DFT results

At the GW (G0W0 from PBEsol) level, Sc2InGaO6 in P-3m1 (+1.5% uniaxial strain along [0001]) shows a calculated Eg of 3.23 eV. At the DFT-LDA level, Pd3Zn3Al2 in Pmm2 (at 6 GPa) shows a calculated Eg of 0.00 eV.